First-principles data

Formula	Symmetry	Theory	Remark	Bulk-to-shear modulus ratio	Longitudinal speed of sound [km/s]	Transverse elastic wave velocity v_t [km/s]	Mean acoustic wave velocity [km/s]	Debye temperature θ_D [K]	Minimum lattice thermal conductivity [W/m·K]
In1 Mg1 Pd1 Ti1	P4mm	DFT-r2SCAN	metallic, and in good metals electrons carry most of the heat	2.16	4.56	2.44	2.73	309	0.76
Ir1 Sc5 Zn4	P4/mmm	DFT-r2SCAN	metallic, and in good metals electrons carry most of the heat	2.77	4.75	2.34	2.63	299	0.76